Computed values

Q: What does r2SCAN with HSE06 band edges give for a F_{O} center in rhombohedral Ca4NiO6 (space group R-3c) (remark: further charges may be stable)?
A: The transition level above valence band (+1/0) is 1.49 eV and the transition level below conduction band (+1/0) is 1.55 eV.

Q: What does r2SCAN with HSE06 band edges give for a V_{Cl} center in PbFCl-type NdOCl (remark: further charges may be stable; 4f levels left out)?
A: The transition level above valence band (+1/0) is 4.67 eV, the transition level below conduction band (+1/0) is 1.39 eV, the transition level above valence band (0/-1) is 5.31 eV and the transition level below conduction band (0/-1) is 0.75 eV.

Task: estimate the hybrid DFT (HSE06) result for a N_{O} center in X1 phase Y2SiO5 (site 4e at 0.29 0.07 0.34).
Answer: transition level above valence band (+3/+2) 1.47 eV, transition level below conduction band (+3/+2) 5.05 eV, transition level above valence band (0/-1) 2.12 eV and transition level below conduction band (0/-1) 4.40 eV

Task: estimate the DFT (r2SCAN) result for the (Sb_{Sn}–Ta_{Sn}) defect complex in rutile SnO2 (remark: at or just beyond a band edge in HSE06).
Answer: transition level above valence band (+2/0) 2.15 eV

Task: estimate the hybrid DFT (HSE06) result for Se vacancy in GeSe2 (space group Fdd2) (remark: further charges may be stable; From another starting structure this defect rearranged the whole cell, so a lower form exists, its energies are upper limits, and its levels may be wrong).
Answer: transition level above valence band (+2/0) 0.61 eV, transition level below conduction band (+2/0) 1.87 eV, transition level above valence band (0/-1) 1.85 eV, transition level below conduction band (0/-1) 0.64 eV, transition level above valence band (-1/-2) 1.97 eV and transition level below conduction band (-1/-2) 0.51 eV

Q: What does hybrid DFT (HSE06) give for an In_{Ag} center in chalcopyrite AgInSe2 (space group I-42d) (remark: further charges may be stable)?
A: The transition level above valence band (+2/+1) is 0.89 eV, the transition level below conduction band (+2/+1) is 0.04 eV, the transition level above valence band (+1/0) is 0.92 eV and the transition level below conduction band (+1/0) is 0.01 eV.

Task: estimate the hybrid DFT (HSE06) result for a Be_{B} center in monoclinic ordered AgBSe0.5S1.5 (space group C2).
Answer: transition level above valence band (0/-1) 0.18 eV and transition level below conduction band (0/-1) 2.56 eV

Task: estimate the r2SCAN with HSE06 band edges result for a V_{O} center in trigonal SrGeTeO6 (space group P312) (remark: further charges may be stable).
Answer: transition level above valence band (+2/+1) 2.13 eV, transition level below conduction band (+2/+1) 3.00 eV, transition level above valence band (+1/0) 2.46 eV and transition level below conduction band (+1/0) 2.67 eV